{"formula": "gaseous Te(SiH3)⁺", "case": "triplet, cation of: (silyl)tellurium", "xc": "ωB97X-D3(BJ)", "Te-Si distance [Å]": 2.563}